{"compound": "CdLa₅S₈", "space_group": "#82", "method": "LDA", "density of states within about 0.4 eV of the Fermi energy [states/eV per atom]": 0.337}